Simulation summary

Within r2SCAN+rVV10//rev-vdW-DF2, WO adsorbed on the W (110) facet (remark: the same calculation in rev-vdW-DF2 missed its lab check) is found to have a ΔE<sub>f</sub> (vs. W(s), H<sub>2</sub>O(g), H<sub>2</sub>(g)) of 0.04 eV. gaseous B(CF3)Cl2 (name: dichloro(trifluoromethyl)borane) was studied in r2SCAN-D4//ωB97X-D3(BJ) (remark: this method's mean absolute error is over its lab check's limit), where its ionization energy without geometry relaxation equals 11.53 eV.